According to GFN1-xTB (tight binding), GeSiC (space group I$\bar{4}$m2) (+1.5% biaxial strain in the (001) plane) has an energy relative to the unstrained cell of 4.485 meV/atom and a mean in-plane stress, positive in tension of 3.269 GPa.

At the LDA level, SiSSe (space group P21/c) (+2% uniaxial strain along [001], other dimensions held) shows an energy relative to the unstrained cell of 1.483 meV/atom and a uniaxial stress, positive in tension of 1.277 GPa.

According to WC, powellite (calcium molybdenum oxide) (+4.5% shear strain between [110] and [001]) has an energy relative to the unstrained cell of 2.830 meV/atom and a shear stress of 1.581 GPa.

At the PBEsol level, PdCoSrO$_6$ (space group P$\bar{3}$1m) (+1% uniaxial strain along [0001]) (remark: doubtful) shows an energy relative to the unstrained cell of 0.248 meV/atom.

According to PET-MAD-S 1.6 (machine-learned potential), Rh3Zn2Sb (space group P-3m1) (-2.4% uniaxial strain along [11-20]) has an energy relative to the unstrained cell of 3.529 meV/atom and a uniaxial stress, positive in tension of -2.925 GPa.

At the MACE-MPA-0 (machine-learned potential) level, β-stannous sulfide (-2% biaxial strain in the (010) plane) shows an energy relative to the unstrained cell of 5.785 meV/atom and a mean in-plane stress, positive in tension of -1.799 GPa.

According to PET-OMat-S (machine-learned potential), Zr$_2$In$_2$Se$_3$S$_3$ (space group Pm) (+3% biaxial strain in the (001) plane) has an energy relative to the unstrained cell of 7.320 meV/atom and a mean in-plane stress, positive in tension of 1.374 GPa.

According to MEAM (force field), D022 Pt$_3$V (-3% uniaxial strain along [001], other dimensions held) has an energy relative to the unstrained cell of 20.56 meV/atom and a uniaxial stress, positive in tension of -15.84 GPa.

According to PBEsol, CuInSn2O6 (space group R3) (+1% uniaxial strain along [11-20]) has an energy relative to the unstrained cell of 0.669 meV/atom and a uniaxial stress, positive in tension of 1.833 GPa.

According to r2SCAN, AlCuSiTe$_4$ (space group I$\bar{4}$) (-1% biaxial strain in the (001) plane) has an energy relative to the unstrained cell of 0.809 meV/atom and a mean in-plane stress, positive in tension of -0.409 GPa.

According to PET-OMat-S (machine-learned potential), In7AlSb8 (space group Amm2) (-2% uniaxial strain along [010]) has an energy relative to the unstrained cell of 2.168 meV/atom and a uniaxial stress, positive in tension of -0.976 GPa.

According to PBEsol, PbPd$_2$Sc$_2$ (space group P4/mbm) (-1.5% biaxial strain in the (110) plane) has an energy relative to the unstrained cell of 4.202 meV/atom and a mean in-plane stress, positive in tension of -2.496 GPa.

At the SevenNet-l3i5 (machine-learned potential) level, SnTaTi$_2$ (space group P4$_2$/mmc) (+2% biaxial strain in the (001) plane, other dimensions held) shows an energy relative to the unstrained cell of 13.43 meV/atom and a mean in-plane stress, positive in tension of 5.630 GPa.

At the PET-OMat-S+D3(BJ) (machine-learned potential) level, cinnabar-type mercury(II) selenide (+1.2% shear strain between [11-20] and [1-100]) shows an energy relative to the unstrained cell of 0.164 meV/atom and a shear stress of 0.182 GPa.

At the PET-MAD-S 1.6 (machine-learned potential) level, Nb$_5$TaP$_6$ (space group Amm2) (-1% biaxial strain in the (100) plane) shows an energy relative to the unstrained cell of 2.661 meV/atom and a mean in-plane stress, positive in tension of -2.765 GPa.

At the r2SCAN level, ZnHg$_4$Se$_2$Te$_3$ (space group R3m) (+1.5% shear strain between [0001] and [1-100]) shows an energy relative to the unstrained cell of 0.291 meV/atom and a shear stress of 0.197 GPa.

At the r2SCAN+SOC level, AlPt$_7$ (space group Fm$\bar{3}$m) (+1% uniaxial strain along [111]) shows an energy relative to the unstrained cell of 1.172 meV/atom and a uniaxial stress, positive in tension of 2.426 GPa.

According to GFN1-xTB (tight binding), Bi$_6$S$_2$Te$_7$ (space group C2/m) (-3% biaxial strain in the (100) plane) has an energy relative to the unstrained cell of 6.095 meV/atom and a mean in-plane stress, positive in tension of 0.106 GPa.

At the MACE-MPA-0 (machine-learned potential) level, beta-trilithium tantalate (-2% uniaxial strain along [100]) shows an energy relative to the unstrained cell of 1.171 meV/atom and a uniaxial stress, positive in tension of -1.950 GPa.

According to MACE-MPA-0+D3(BJ) (machine-learned potential), Al$_4$Ga$_2$P$_3$As$_3$ (space group Pm) (-1.5% biaxial strain in the (001) plane, other dimensions held) has an energy relative to the unstrained cell of 6.647 meV/atom and a mean in-plane stress, positive in tension of -3.414 GPa.

At the PBEsol level, Ag4Mg5Tl (space group P4/mmm) (+4.5% biaxial strain in the (001) plane, other dimensions held) (remark: doubtful) shows an energy relative to the unstrained cell of 29.62 meV/atom.

According to PET-OMAD-S (machine-learned potential), WV$_3$Ta$_2$ (space group R$\bar{3}$m) (+2% biaxial strain in the (11-20) plane, other dimensions held) has an energy relative to the unstrained cell of 16.47 meV/atom and a mean in-plane stress, positive in tension of 8.342 GPa.

At the rev-vdW-DF2 level, dolomite (MgCaC$_2$O$_6$) (-0.8% uniaxial strain along [11-20]) shows an energy relative to the unstrained cell of 0.313 meV/atom and a uniaxial stress, positive in tension of -1.291 GPa.

At the EAM (force field) level, Ni$_3$Pt$_2$Co$_3$Fe$_8$ (space group Amm2) (+1.6% biaxial strain in the (100) plane, other dimensions held) shows an energy relative to the unstrained cell of 6.103 meV/atom and a mean in-plane stress, positive in tension of 5.069 GPa.